mBEEF gives MnRuPdAl in F-43m, no. 216 (lattice fixed to that of MnRuNiAl) a magnetic moment per atom of 1.02 μB per atom.
DFT-HSE06 gives Sc2TiZn3 in Cmmm, no. 65 a magnetic moment per atom of 0.19 μB per atom.
DFT (LDA) predicts that BaIrF6 in R-3m, no. 166 ((11-20) in-plane biaxial strain of +1.5%) has a magnetic moment per atom of 0.12 μB per atom.
SOGGA11 gives Cu2Co2PtNi in P4/mmm a magnetic moment per atom of 0.67 μB per atom.
DFT-PBEsol predicts that Nb3VAu4 in I4/mmm, no. 139 has a magnetic moment per atom of 0.10 μB per atom.
DFT-PBEsol predicts that VRuCuAu in Pmmm, no. 47 has a magnetic moment per atom of 0.23 μB per atom.
PBEsol+SOC gives Ba3Fe2PbO9 in P-3m1, no. 164 (remark: not the ground state) a magnetic moment per atom of 0.49 μB per atom.
r2SCAN+D3(BJ) gives CaMgVI6 in P312, no. 149 a magnetic moment per atom of 0.33 μB per atom.
DFT-HSE06 gives CaCoCu2 in R3m, no. 160 a magnetic moment per atom of 0.46 μB per atom.
WC gives NbCoNiAl in F-43m, no. 216 (+1% [111] uniaxial strain) a magnetic moment per atom of 0.17 μB per atom.
BEEF-vdW predicts that MnGaP2O8 in C2 has a magnetic moment per atom of 0.33 μB per atom.
DFT-r2SCAN gives PrYO2 in R-3m (remark: doubtful: the cell isn't fully relaxed) a magnetic moment per atom of 0.51 μB per atom.
DFT-PBEsol gives MnZnGe in P4/nmm, no. 129 (remark: not the ground state) a magnetic moment per atom of 0.61 μB per atom.
HISS gives LiCo2Si in Fm-3m, no. 225 (lattice fixed to that of LiRh2Si) a magnetic moment per atom of 0.89 μB per atom.
vdW-DF-C09 predicts that FeNi2HgN in P4/mmm has a magnetic moment per atom of 0.45 μB per atom.
LDA+U gives Sr2MnHgO2Se2 in Cm a magnetic moment per atom of 0.00 μB per atom.
DFT-HSE06 gives FeAsO4 in I41md, no. 109 (remark: doubtful: the run may have ended in a false, metastable or unconverged electronic or spin state) a magnetic moment per atom of 0.17 μB per atom.
PBEsol+SOC predicts that Y4TiAl5 in P4/mmm, no. 123 has a magnetic moment per atom of 0.07 μB per atom.
DFT (LDA) gives Ru2Ni2Co in Immm, no. 71 a magnetic moment per atom of 0.17 μB per atom.
B3LYP gives CsVI3 in P63/mmc, no. 194 (remark: not the ground state) a magnetic moment per atom of 0.60 μB per atom.
HSE06+D3(BJ) predicts that SmYO2Br2 in Imma, no. 74 ((001) in-plane biaxial strain of +0.5%) has a magnetic moment per atom of 0.83 μB per atom.
DFT-r2SCAN predicts that GdPt5Al2 in I4/mmm, no. 139 has a magnetic moment per atom of 0.88 μB per atom.
DD-r2SCANH predicts that MgNiO2 in Pmmm, no. 47 has a magnetic moment per atom of 0.00 μB per atom.
LAK predicts that ZrCoNiSi2 in I-4m2, no. 119 (-2% [001] uniaxial strain) has a magnetic moment per atom of 0.29 μB per atom.